Computed values

Formula & Space group & Method & Electron effective mass along an axis tilted 13 degrees from [10$\bar{1}$] [m₀] & Electron effective mass along an axis tilted 17 degrees from [101] [m₀] & Effective mass of electrons along the crystallographic b axis [m₀] \\
\hline
SnTiZr$_{2}$O$_{8}$ & P2 & DFT-r2SCAN & 1.1 & 3.9 & 14 \\